Calculated properties

We ran transition-state theory on r2SCAN+rVV10 on Mo/Ru(2 ML)/Cu(111) (single adatom, pseudomorphic film) (remark: not checked against measurements; the adatom is partly embedded, or the surface buckles under it; probably depends on the cell's size; the slab's magnetism may be an artefact; the added element's arrangement is assumed; the prefactor is assumed, and may be tenfold off) and found that its rate per path of hopping in the easiest direction (25 °C) is 710 s⁻¹, its rate per path of hopping in the easiest direction (100 °C) is 89000 s⁻¹, its rate per path of hopping in the easiest direction (250 °C) is 2.4e+07 s⁻¹ and its rate per path of hopping in the easiest direction (400 °C) is 5.6e+08 s⁻¹.